Calculated properties

Cl_O in a-InGaZnO4, charge +1, as a chloride ion, with Cl bonded to Zn at 2.23 Å, Zn at 2.50 Å, Zn at 2.52 Å | r2SCAN (remark: a learned potential made the glass) | highest harmonic wavenumber of the defect's atoms, with the host held 269 cm-1 | Bader charge of that Cl -0.62 e